At the PBEsol+DMFT level, NOTi4Zn2 in Amm2, orthorhombic (1 + 1 superlattice) shows a maximum long-time d-shell magnetic moment in the paramagnetic phase of 0.370 μB, a maximum instantaneous local moment of a d shell of 1.706 μB and a mass enhancement factor of 1.331.

At the PBEsol+DMFT level, Fe2GaTi in P4/mmm, tetragonal shows a maximum long-time d-shell magnetic moment in the paramagnetic phase of 0.373 μB, a maximum instantaneous local moment of a d shell of 1.727 μB and a mass enhancement factor of 1.492.